Calculated properties

Calculations on SnPO4F (Pnma) with r2SCAN+rVV10 yield a heat of formation of -2.34 eV/atom. Calculations on TaBeBO5 (P4/nmm) with HSE06 hybrid DFT yield a theoretical direct band gap of 5.71 eV. Calculations on the (101) surface of GeAs2Te4 (C2/m) with r2SCAN+rVV10 yield a specific surface energy of 0.32 J/m2. Calculations on V3TiO8 (P1) with r2SCAN+U yield a bulk modulus K of 169 GPa.